{"formula": "Ca/Ta co-doped tetragonal HfO2 (P42/nmc) with 6.25% Ca and 12.5% Ta on the cation sites", "case": "relaxed lattice parameters and positions (zero stress), one Hf26Ta4Ca2O64 SQS, no configurational averaging", "xc": "r2SCAN+rVV10", "remark": "not checked against measurements; the tetragonal cell is distorted, and is tetragonal only on average", "short lattice constant of the pseudocubic cell [Å]": 5.052, "middle pseudocubic lattice parameter [Å]": 5.076, "maximum pseudocubic lattice parameter [Å]": 5.266}
{"formula": "antipolar orthorhombic (Pbca) Hf0.75Zr0.25O2 doped with 6.25 cat.% Mg, charge-compensated by oxygen vacancies on 3.12% of the O sites", "case": "relaxed lattice parameters and positions (zero stress), one Hf23Zr7Mg2O62 SQS, no configurational averaging", "xc": "r²SCAN", "remark": "not checked against measurements", "short lattice constant of the pseudocubic cell [Å]": 5.018, "middle pseudocubic lattice parameter [Å]": 5.094, "maximum pseudocubic lattice parameter [Å]": 5.203}
{"formula": "tetragonal polymorph of Hf0.5Zr0.5O2 (P42/nmc) with tin replacing 6.25% of the host cations", "case": "epitaxially strained to the (111) plane of the polar phase at +2% biaxial strain, in its own lowest-energy orientation, single Hf15Zr15Sn2O64 SQS", "xc": "GGA-PBEsol", "remark": "not checked against measurements; the tetragonal cell is distorted, and is tetragonal only on average", "short lattice constant of the pseudocubic cell [Å]": 5.084, "middle pseudocubic lattice parameter [Å]": 5.096, "maximum pseudocubic lattice parameter [Å]": 5.229}
{"formula": "antipolar orthorhombic (Pbca) HfO2 with S on 3.12% of the anion sites", "case": "fully relaxed Hf32O62S2 supercell", "xc": "LDA", "remark": "not checked against measurements", "short lattice constant of the pseudocubic cell [Å]": 4.974, "middle pseudocubic lattice parameter [Å]": 5.024, "maximum pseudocubic lattice parameter [Å]": 5.217}
{"formula": "tetragonal (P42/nmc) HfO2 with S on 6.25% of the anion sites", "case": "stress-free, Hf32O60S4 cell", "xc": "r²SCAN", "remark": "not checked against measurements; the tetragonal cell is distorted, and is tetragonal only on average", "short lattice constant of the pseudocubic cell [Å]": 5.151, "middle pseudocubic lattice parameter [Å]": 5.159, "maximum pseudocubic lattice parameter [Å]": 5.308}
{"formula": "Hf0.5Zr0.5O2 (polar orthorhombic Pca2₁) doped with Gd on 12.5% of the cation sublattice and charge-balanced by vacancies on 3.12% of O sites", "case": "epitaxially strained to the (111) plane of the polar phase at +2% biaxial strain, in its own lowest-energy orientation, single Hf14Zr14Gd4O62 SQS", "xc": "GGA-PBEsol", "remark": "not checked against measurements; the best-oriented polar phase is strongly distorted", "short lattice constant of the pseudocubic cell [Å]": 5.126, "middle pseudocubic lattice parameter [Å]": 5.153, "maximum pseudocubic lattice parameter [Å]": 5.279}
{"formula": "titanium-doped HfO2 in the polar Pca2_1 phase, Ti on 6.25% of cation sites", "case": "epitaxially strained to the (001) plane of the polar phase at +2% biaxial strain, in its own lowest-energy orientation, single Hf30Ti2O64 SQS", "xc": "GGA-PBEsol", "remark": "not checked against measurements", "short lattice constant of the pseudocubic cell [Å]": 4.948, "middle pseudocubic lattice parameter [Å]": 5.098, "maximum pseudocubic lattice parameter [Å]": 5.323}
{"formula": "monoclinic P21/c HfO2 with 6.25% cation-site Ho doping and 1.56% of O sites vacant for charge compensation", "case": "relaxed lattice parameters and positions (zero stress), one Hf30Ho2O63 SQS, no configurational averaging", "xc": "LDA", "remark": "not checked against measurements", "short lattice constant of the pseudocubic cell [Å]": 5.084, "middle pseudocubic lattice parameter [Å]": 5.147, "maximum pseudocubic lattice parameter [Å]": 5.241}